Simulation summary

Crystal, Space group, System, Functional, Remark, Formation energy E_f [eV]
cesium hexachloroplumbate(IV) (Cs2PbCl6), P-3, "neutral oxygen interstitial defect (O_{i}), 27-atom host supercell, chemical potentials taken from the elemental phases", r2SCAN, -, 0.7
CaAuF4, I4/mcm, "neutral calcium antisite on the gold site (Ca_{Au}), 24-atom host supercell, chemical potentials taken from the elemental phases", r2SCAN+D3(BJ)-ATM+SOC, -, -9.6
MoNbAs3, C2/m, "neutral arsenic vacancy defect (Vac_{As}) (next to 3 Mo and 1 Nb), 30-atom host supercell, chemical potentials taken from the elemental phases", r2SCAN, -, 2.9
V3Au2, I4/mmm, "neutral vanadium vacancy defect (Va_{V}) (8-fold site), in the gold-rich limit, using a cell of 25 atoms", rVV10, -, 2.3
Ti6C5F, C2/m, "neutral carbon vacancy defect (Vac_{C}) (site 3 of 3), 36-atom host supercell, chemical potentials taken from the elemental phases", r2SCAN, -, 2.0
KIBr2, R-3m, "neutral bromine vacancy defect (Vac_{Br}), 28-atom host supercell, chemical potentials taken from the elemental phases", HSE06, doubtful: it includes the strain energy of another functional's geometry, 1.4
CsPd2F5, C2/c, "neutral hydrogen interstitial defect (H_{i}), 32-atom host supercell, chemical potentials taken from the elemental phases", HSE06, doubtful: it includes the strain energy of another functional's geometry, -4.2
Sr2YS3, P-3m1, "neutral sulfur vacancy defect (Vac_{S}) (next to 6 Sr), 24-atom host supercell, chemical potentials taken from the elemental phases", PBEsol, -, 4.7